First-principles data

compound  case  method  remark  log10 of the net rate per site in s⁻¹, ignoring competing reactions (150 °C)  log10 of the net rate per site in s⁻¹, ignoring competing reactions (250 °C)  log10 of the net rate per site in s⁻¹, ignoring competing reactions (350 °C)  log10 of the net rate per site in s⁻¹, ignoring competing reactions (450 °C)
OH- and NH-terminated β-Si₃N₄(0001) (6.0 OH/nm², 6.0 NH/nm²)  reaction O-H* + HfCp2Cl2 → O-Hf(C5H5)2Cl* + HCl (HfCp2Cl2 = dichlorobis(cyclopentadienyl)hafnium), 1.50 nm² slab cell, gas phase at 10 Pa  transition-state theory on r2SCAN+rVV10  this method missed its lab check on sticking probabilities; the saddle may be that of another motion; the slab has a lower form  -2.0  -1.8  -1.7  -1.6